{"compound": "the gas-phase addition MoO2F2 + N2H4 → MoO(NH2NH)(OH)F2", "method": "r2SCAN-D4//ωB97X-D3(BJ)", "remark": "not checked against measurements", "activation enthalpy at 298 K (from separated reactants, singlet path) [kJ/mol]": 31.1}
{"compound": "the gas-phase reaction Si(CH3)2(N(CH3)2)2 + Si(OH)2(OSiH3)2 → Si(CH3)2(N(CH3)2)(OSi(OH)(OSiH3)2) + HN(CH3)2", "system": "second reactant: a molecular model of a geminal silanol; surface modeled: silica", "method": "PBE0-D3(BJ)//ωB97X-D3(BJ)", "remark": "not checked against measurements; part of the path wasn't followed, so the barrier may be higher", "activation enthalpy at 298 K (from separated reactants, singlet path) [kJ/mol]": 21.8}
{"compound": "gas-phase reaction Sn(NEtMe)2 → SnH(NEtMe) + MeN=CHMe", "method": "CCSD(T)//PBE0-D3(BJ)", "remark": "not checked against measurements", "activation enthalpy at 298 K (one step) [kJ/mol]": 134.0}
{"compound": "gas-phase reaction ZrCp2Cl2 + H2O → ZrCpCl2(OH) + CpH", "method": "ωB97M-V//PBE0-D3(BJ)", "remark": "not checked against measurements; the barrier from the reactants' complex may be much higher", "activation enthalpy at 298 K (one step, from separated reactants) [kJ/mol]": 94.4, "Gibbs energy of activation at 298 K and 1 bar (one step, from separated reactants) [kJ/mol]": 137, "Gibbs energy of activation at 500 K and 1 bar (one step, from separated reactants) [kJ/mol]": 167, "Gibbs energy of activation at 700 K and 1 bar (one step, from separated reactants) [kJ/mol]": 197}
{"compound": "silylation channel of the gas-phase SiF4 + Si2H6 reaction leading to SiH3SiF3 + SiH3F", "method": "ωB97M-V//ωB97X-D3(BJ)", "remark": "not checked against measurements", "activation enthalpy at 298 K (from separated reactants, singlet path) [kJ/mol]": 228.5}
{"compound": "gas-phase reaction Al(CH3)BrCl → AlBr + CH3Cl", "method": "r2SCAN+rVV10//PBE0-D3(BJ)", "remark": "the same calculation in ωB97M-V missed its lab check on main-group barriers", "activation enthalpy at 298 K (one step) [kJ/mol]": 410.3}
{"compound": "gas-phase reaction HfCpCl3 + SiH3OH → Hf(OSiH3)CpCl2 + HCl", "system": "second reactant: a molecular model of a lone silanol, in its smallest model; surface modeled: silica", "method": "PW6B95-D3(BJ)//ωB97X-D3(BJ)", "remark": "not checked against measurements", "activation enthalpy at 298 K (from separated reactants, singlet path) [kJ/mol]": 7.3}
{"compound": "the gas-phase reaction HfCp(NMe2)3 + HF → HfF(NMe2)3 + CpH", "method": "ωB97M(2)//PBE0-D3(BJ)", "remark": "not checked against measurements; the barrier from the reactants' complex may be much higher", "activation enthalpy at 298 K (one step, from separated reactants) [kJ/mol]": 42.5}
{"compound": "gas-phase reaction ZnMe(NEt2) → ZnMe(NHEt) + C2H4", "method": "ωB97M(2)//PBE0-D3(BJ)", "remark": "not checked against measurements", "activation enthalpy at 298 K (one step) [kJ/mol]": 269.1}
{"compound": "the gas-phase reaction Sb(OiPr)3 + NH3 → Sb(NH2)(OiPr)2 + iPrOH", "method": "PBE0-D3(BJ)", "remark": "not checked against measurements; the barrier from the reactants' complex may be much higher", "activation enthalpy at 298 K (one step, from separated reactants) [kJ/mol]": 45.5, "activation entropy at 298 K and 1 bar (one step, from separated reactants) [J/(mol K)]": -156}
{"compound": "vapor-phase conversion of SiH2Cl2 and CH3 into SiH2Cl and CH3Cl by an abstraction mechanism", "method": "r2SCAN-D4//ωB97X-D3(BJ)", "remark": "the same calculation in ωB97M-V missed its lab check on activation energies", "activation enthalpy at 298 K (from separated reactants, doublet path) [kJ/mol]": 121.4}
{"compound": "gas-phase addition reaction of MoO2I2 with SiH4 giving Mo(SiH3O)(OH)I2", "method": "PW6B95-D3(BJ)//ωB97X-D3(BJ)", "remark": "not checked against measurements", "activation enthalpy at 298 K (from separated reactants, singlet path) [kJ/mol]": 164.3}